{"formula": "PdSi3P4(102) slab", "sg": "I-42m", "case": "top layer PdSi3P4, then PdSi3P4", "xc": "r²SCAN", "outward displacement of the outermost Pd atoms relative to the slab centre [Å]": -0.60}
{"formula": "vanadyl molybdate(101) slab", "sg": "P4/n", "case": "top layer a half-occupied layer of O, then O, a half-occupied layer of O and Mo", "xc": "r²SCAN+rVV10", "calculated band gap at the surface [eV]": 0.98}
{"formula": "LuFe2Si2(101) slab", "sg": "I4/mmm", "case": "top layer Lu, then Fe and, on the other side, top layer Fe, then Si", "xc": "r²SCAN", "averaged surface energy E_surf [J/m2]": 2.06, "mean surface stress (fxx + fyy)/2 (tension positive) [N/m]": -0.3}
{"formula": "Al4GeO8", "sg": "C2/m", "case": "Si on Al's site, site 4i at 0.46 0 0.29", "xc": "r²SCAN with HSE06 band edges", "remark": "further charges may be stable", "number of singly occupied orbitals in the +1 charge state": 0.00, "number of singly occupied orbitals in the 0 charge state": 1}
{"formula": "C7H6AgF3N4O3S(100) slab", "sg": "P21", "case": "top layer CO, then F, from the bulk band edges", "xc": "r²SCAN+rVV10", "electron affinity [eV]": 1.6}
{"formula": "potassium telluride", "sg": "Fm-3m", "case": "fluorine-on-tellurium substitution", "xc": "r²SCAN+rVV10 with HSE06 band edges", "number of singly occupied orbitals in the +1 charge state": 0.00, "number of singly occupied orbitals in the 0 charge state": 1}
{"formula": "MgBeSn2As4", "sg": "I-4", "case": "vacant magnesium site, at the allowed chemical potentials that minimize its formation energy", "xc": "r²SCAN+rVV10 with HSE06 band edges", "defect formation energy E^f for a mid-gap Fermi level [eV]": 1.75}
{"formula": "YFe4Ge2(100) slab", "sg": "P42/mnm", "case": "top layer Ge, then Fe", "xc": "r²SCAN", "WF [eV]": 4.6}